Computed values

At the r2SCAN meta-GGA level, triclinic Y3BiO6 (space group P-1, triclinic) shows a net moment of 0.0 μB/atom.